Computed values

Formula	System	Functional	Remark	Result
He + Fe system (two neutral atoms in free space)	putative electronic ground state	scalar-relativistic r2SCAN	-	energy gap between the two lowest electronic configurations found at 0.3 Å 0.90 eV; energy gap between the two lowest electronic configurations found at 1 Å 0.77 eV; energy gap between the two lowest electronic configurations found at 1.1 Å 0.54 eV; energy gap between the two lowest electronic configurations found at 1.2 Å 0.21 eV; energy gap between the two lowest electronic configurations found at 1.3 Å 0.01 eV; energy gap between the two lowest electronic configurations found at 1.4 Å 0.09 eV
gas-phase abstraction Cu(iPr-amd) + CH3 → Cu(CH3CH(CH3)NC(CH3)NC(CH3)CH3) + CH4	iPr-amd: N,N'-diisopropylacetamidinate	ωB97X-D3(BJ)	-	ΔS‡(298 K, 1 bar) relative to separated reactants on the doublet surface -153.2 J/(mol K); ZPE(TS) − ΣZPE(isolated reactants) for the doublet path -0.9 kJ/mol
a-SiBCN (8 at.% H, Si₂₈B₂₄N₅₄C₈H₁₀ supercell)	reaction B-N + H2 → B-H + H-N of one molecule with one B-N bond, one site chosen for a low-lying TS, bond length 1.55 Å, attacked B neighbors: 3 N, leaving N neighbors: 2 B + 1 Si, angles to the bond: 105°, 118°	PBE0-D3(BJ) on r2SCAN+rVV10 geometries	the glass is a bond-switching model; this glass's gap and easiest reactions may be those of defects	calculated E_g (Γ point, unreacted cell without the molecule) 4.30 eV; calculated Γ–Γ gap of the periodic cell at the reactant-complex geometry 4.29 eV; calculated transition-state band gap at Γ 4.32 eV; calculated Γ-point band gap of the product supercell 4.41 eV
MoF₆ on the (110) surface of molybdenum precovered with 14.3 zinc atoms per nm²	A = 1.12 nm²	rev-vdW-DF2	this method missed its lab check on clean surfaces	adsorbate binding energy (negative = attractive) -1.60 eV; E_ads − E_ads(clean surface), positive if weaker 1.00 eV
uncovered (110) face of tungsten	O atom (in CH3O2S; bonded to S, and to W of the surface; one of 2 alike) of reacted MeSO3H (split into CH3O2S (on W) and OH (on W)), 0.88 nm⁻² coverage	r2SCAN+rVV10	other products may be lower	internuclear distance of the oxygen-sulfur bond 1.54 Å; O(adsorbate)-W(surface) bond distance 2.15 Å; Δz above the uppermost heavy atom of the adsorbate-free surface 2.2 Å
lone bismuth atom on a free-standing one-layer 1T-PtSe₂ membrane with two Se vacancies, one in each face and as near each other as possible	-	HSE06+rVV10 on r2SCAN+rVV10 geometries	the same calculation in r2SCAN+rVV10 missed its lab check; may not be converged	E_bind at the most favourable binding site, free-atom reference, positive when bound 4.24 eV; transition-state energy relative to the isolated atom, for passage through the sheet -2.47 eV; energy at the global minimum site vs. adatom on the pristine sheet -3.21 eV; ΔE_TS for passing through the sheet (ref. adatom on pristine sheet) -1.45 eV
an isolated pair of neutral Br and Re atoms	lowest electronic state found, head-on collision, by centre-of-mass energy	scalar-relativistic LDA	not checked against measurements	r_min at 300 eV 0.920 Å; r_min at 1000 eV 0.681 Å; r_min at 3000 eV 0.504 Å
amorphous-phase TiO₂	reaction Ti-O + NH3 → Ti-NH2 + H-O of one molecule with one Ti-O bond, lowest value found among bonds of this type	PBE0-D3(BJ) on r2SCAN+rVV10 geometries	the same calculation in r2SCAN+rVV10 missed its lab check on reaction energies; a learned potential made the glass; the search is unsure in glasses with a metal; the attacked bond doesn't fully break	reaction energy relative to the gas-phase molecule and the pristine glass (negative = exothermic) -0.41 eV
β-Si₃N₄(0001) covered with NH₂ (6.0 nm⁻²) and NH (6.0 nm⁻²)	band of the symmetric N-H stretch of hydrogen-bonded NH2 bonded to Si (one mode per cell) at the reacting site after the step N-H* + MoCl5 → N-MoCl4* + HCl, simulation cell of 1.5 nm²	DFT (PBEsol)	not checked against measurements; the product may have lower forms	IR intensity per cell from the dynamic dipole normal to the surface 3.5 km/mol
the reaction cyclo[CH2CHCHCHCHCHCHCH]* + O* → cyclo[CCHCH2CHCHCHCHCH]* + OH* on Cu(111)	-	r2SCAN+rVV10//rev-vdW-DF2	not checked against measurements	surface reaction energy ΔE, each adsorbate in its own cell 0.23 eV
(OH)_Se defect in isolated 1L 1T-SnSe₂	-	dielectric-dependent range-separated hybrid r2SCAN	-	lowest-energy charge state for a mid-gap Fermi level 1 e; q_max (stable charge states) 1 e; smallest stable q (signed) 0.00 e
Ru(CH2CHCH2)2(cod) adsorbed on Ru(0001)	cod: 1,5-cyclooctadiene	detailed balance with unit sticking on r2SCAN+rVV10//rev-vdW-DF2	the same calculation in rev-vdW-DF2 missed its lab check on binding energies	log10 of the rate constant for desorption in s⁻¹ at 200 °C -3.0; log10 of the rate constant for desorption in s⁻¹ at 300 °C 0.6; log10 of the rate constant for desorption in s⁻¹ at 400 °C 3.0
amorphous InGaZnO₄ quenched at 270 K/ps	Zn atom (bonded to 4 O; 3.60 Å from the defect) at interstitial H (charge -1; as a hydroxyl; nearest metals In at 2.5 Å, In at 2.5 Å, In at 2.8 Å, Zn at 2.8 Å and In at 3.0 Å)	r2SCAN meta-GGA	such values missed their lab check; a learned potential made the glass; metals trap two of the electrons, and in HSE06 such forms are almost never as stable as charge +1	nuclear quadrupole coupling constant C_Q of ⁶⁷Zn 21.4 MHz; EFG asymmetry parameter η 0.38
(Mg, Ti) co-doped layered hexagonal GaN with 12.5% Mg and 12.5% Ti on the cation sites, layers held flat	zero external stress, random alloy modelled by one Ga₃₆Mg₆Ti₆N₄₈ SQS	r2SCAN+rVV10	-	ECN of Ga 3.8; average bond distance of Ga to its bonded neighbors 1.966 Å; ECN of Ti 4.2; average bond distance of Ti to its bonded neighbors 1.972 Å; ECN of Mg 4.4; average bond distance of Mg to its bonded neighbors 2.087 Å
K_Pb defect at a head-to-tail 90° (101) domain wall in tetragonal PbTiO₃	DW area 89 Å² per defect, defect charge state -1, frac. coords. (0, 0, 0) in the nonpolar parent cell	r2SCAN on r2SCAN+rVV10 geometries	not checked against measurements; a lower bound	pristine-wall migration barrier for the same area of wall 0.047 eV
Al(Me-amd)I adsorbed on Al/Ir-terminated IrAl(110)	Me-amd: N,N'-dimethylacetamidinate	rev-vdW-DF2	some starts fell apart, so it may be short-lived	intramolecular C–C bond length of the adsorbed species 1.49 Å; length of the Al–I bond in the adsorbed state 2.87 Å
bare NiSi(010), in the setting Pnma, whose b is the shortest axis	C atom (bonded to 2 O and C, and to Si of the surface) of intact adsorbed EtCOOH, coverage 0.89 per nm²	r2SCAN ΔSCF on r2SCAN+rVV10 geometries	its lab check passed, but had no case like this; the thin slab distorts; the surface is metastable, as it has a lower form; at best metastable, as a reacted form is lower; a bond of the surface opens	C 1s core-level binding energy relative to E_F (calibrated against one experimental peak) 286.68 eV
OH-terminated amorphous HfO₂ (6.7 OH nm⁻²)	reaction HfCl4 → HfCl3* + Cl* at a full inhibitor layer of iodoethane (bound by EtI → C2H5* + I*; 1.7 per nm²), less one molecule per cell,, supercell area of 1.19 nm²	ωB97M-V//r2SCAN+rVV10	not checked against measurements; one patch of a glass that a learned potential made	E_TS relative to the separated reactants -1.30 eV; activation energy from the adsorbed state 1.37 eV; transition-state energy difference between the inhibited and uninhibited surfaces (inhibited − uninhibited, each at its best site) 1.25 eV; energy change of reaction from isolated reactants to adsorbed products -1.41 eV
In₂O₃ with an amorphous structure	In atom (bonded to 5 O at 2.08 to 2.22 Å), defect-free, melt-quenched sample 4	r2SCAN meta-GGA	such values missed their lab check, which had only other elements; a learned potential made the glass	nuclear quadrupole interaction constant C_Q(¹¹⁵In) 186 MHz; EFG asymmetry parameter η 0.62
dimerized (100) face of Si₀.₅Ge₀.₅ (2×1 reconstruction, every dimer atom singly H-terminated)	reaction Ge-H* + Si2H6 → Ge-SiH3* + SiH4, supercell area of 1.22 nm²	HSE06-D3(BJ)//r2SCAN+rVV10	not checked against measurements; one random arrangement of the alloy	energy change of reaction from isolated reactants to adsorbed products -0.75 eV; overall reaction energy, separated reactants to separated products -0.50 eV; desorption energy of the gaseous by-product 0.25 eV
electron-impact ion-pair formation from gas-phase BH₂Br giving BH₂⁺ and Br⁻	-	ωB97M-V//ωB97X-D3(BJ)	not checked against measurements	0 K thermochemical threshold energy 9.47 eV
amorphous In-Zn oxide (In:Zn = 1:1)	O atom (bonded to 2 In and 2 Zn; 2.78 Å from the defect) at an O vacancy holding one H (charge +1; as H on metal; the missing O was bonded to 1 In and 3 Zn; nearest metals Zn at 1.9 Å, Zn at 2.0 Å, Zn at 2.2 Å, In at 2.4 Å and Zn at 3.0 Å)	r2SCAN meta-GGA	such values missed their lab check; a learned potential made the glass	oxygen-17 quadrupolar coupling C_Q -2.21 MHz; EFG asymmetry parameter η 0.82
tetragonal perovskite barium titanate	Na-for-Ba substitution, under the most favourable growth conditions for the dopant, Δμ_Na = -2.38 eV and Δμ_Ba = -5.72 eV relative to the elemental phases	r2SCAN with HSE06 band edges	the perfect host is probably unstable at 0 K; not checked against measurements	formation energy at the VBM for charge state +1 1.29 eV; formation energy at the VBM for charge state -1 2.17 eV; defect formation energy E^f for a mid-gap Fermi level 0.51 eV
amorphous In-Ga mixed oxide with a molar In-to-Ga ratio of 3:1	O atom (bonded to 3 In and 1 Ga at 1.90 to 2.48 Å), defect-free, melt-quenched sample 2	r2SCAN with semicore states	such values missed their lab check; a learned potential made the glass	oxygen-17 quadrupolar coupling C_Q -2.35 MHz